Simulation summary

- GeWO5 [Pm]: r²SCAN cell volume per atom 11.3 Å³ per atom
- ReMoO6 [P4/mmm], -1% biaxial strain in the (001) plane: CHGNet 0.3.0 (machine-learned potential) cell volume per atom 13.7 Å³ per atom
- In3AlN4 [Pm]: PET-OMat-S (machine-learned potential) ΔE$_f$ -0.29 eV/atom
- ordered Ga$_{0.5}$Al$_{0.5}$P [Pmc2$_1$]: LDA lowest q = 0 optical phonon frequency ν$_{opt}$ (minus sign if imaginary) 74.08 1/cm